Computed values

formula & system & functional & result \\
\hline
TS2 for Hf–O bond cleavage of Hf(OSiH$_{3}$)$_{2}$(OH)–OSiH$_{3}$ by H$_{3}$PO$_{4}$ in water, a cluster model of hafnium silicate & 3 further explicit waters, etchant at 1 mol/L, a path on which the metal first binds the new group; at this point: 2 H transfers & ωB97M-V/SMD//B3LYP-D4 & Hf-O WBO (bond to leaving group) 0.50; intrinsic atomic orbital (IAO) charge on the Hf center 1.73 e; IAO charge on the leaving O -0.88 e \\
second reaction intermediate of aqueous-phase cleavage of Hf(OH)F$_{2}$-OHf(OH)$_{3}$, a HfO$_{2}$ cluster model, at the Hf-O bond by H$_{2}$O$_{2}$ with its O-O bond preserved & 3 further explicit waters, etchant at 1 mol/L, a path on which the metal first binds the new group; at this point: with the bond whole and a new group other than water on the metal & ωB97M-V/SMD//B3LYP-D4 & Hf-O WBO (bond to leaving group) 0.46; intrinsic atomic orbital (IAO) charge on the Hf center 1.77 e; IAO charge on the leaving O -0.82 e \\
the first transition state in the aqueous cleavage of the Hf-O bond of Hf(OH)3-OHf(OH)3 (a cluster model of HfO2) by H3PO4 & no further explicit waters, etchant at 1 mol/L, a path on which the metal first binds the new group; at this point: Hf-O forms & ωB97M-V/SMD//B3LYP-D4 & Hf-O WBO (bond to leaving group) 0.86; intrinsic atomic orbital (IAO) charge on the Hf center 1.86 e; IAO charge on the leaving O -0.84 e; Hf-O Wiberg bond order (forming bond) 0.07 \\